(0 1 0)-oriented NbCo6Al5 surface [Cmmm], 18.3 Å slab / DFT-HSE06 (remark: doubtful: it includes the strain energy of another functional's geometry) / surface energy σ 1.98 J m-2
(1 1 1)-oriented Ni6Zn2N surface [Fm-3m], 8.3 Å slab / r2SCAN+rVV10 (remark: doubtful: it includes the strain energy of another functional's geometry) / surface energy σ 2.21 J m-2
(1 1 1)-oriented Pd6Ag2B surface [Fm-3m], 13.9 Å slab / DFT-HSE06 (remark: doubtful: it includes the strain energy of another functional's geometry) / surface energy σ 1.09 J m-2
(11-20)-oriented FeCo6Pd surface [P3m1], 3.8 Å slab / EAM (force field) / surface energy σ 2.11 J m-2